{"formula": "Li8PbO6 (octalithium plumbate)", "sg": "R-3", "xc": "r2SCAN", "Fröhlich coupling constant for electrons": 2.56, "Fröhlich polaron binding energy for electrons [meV]": 189.5, "dimensionless Fröhlich parameter α (holes)": 5.76, "electronic dielectric constant used for the polaron calculation": 3.40, "ε_static (polaron model input)": 12.0, "average LO phonon energy [meV]": 72}
{"formula": "CaHfBr6", "sg": "P-31m", "xc": "r²SCAN+D3", "ΔH_f [eV/atom]": -1.82}
{"formula": "ScCo2Be3", "sg": "P6/mmm", "xc": "r2SCAN", "magnetization M [μB per atom]": 0.00}
{"formula": "Tc2Al", "sg": "I4/mmm", "xc": "r2SCAN", "ΔH_f [eV/atom]": -0.45}
{"formula": "TlPd2S3", "sg": "Pmm2", "xc": "r2SCAN", "mean atomic volume [Å³ per atom]": 22.0}
{"formula": "Na2GeTeO6", "sg": "R3", "xc": "a calculation of effective masses (r²SCAN on HSE06's structure, without spin-orbit coupling)", "minimum eigenvalue of the hole effective-mass tensor [m0]": 13.66, "hole effective mass in the heaviest direction [m0]": 34.36, "separation ΔE between the top valence band and the next lower band at the hole band edge [eV]": 0.16, "smallest splitting between the lowest and next conduction bands near the conduction band minimum [eV]": 3.21, "closest approach in energy of the top valence band to the next lower band around the VBM [eV]": 0.01, "magnitude of the exchange splitting of the conduction band edge [eV]": 0.00}
{"formula": "K2SnSi2O7", "sg": "R-3", "xc": "HSE06", "calculated VBM–CBM gap [eV]": 5.91}
{"formula": "KTa2S4", "sg": "Pmm2", "xc": "r²SCAN+rVV10", "ΔH_f [eV/atom]": -1.40}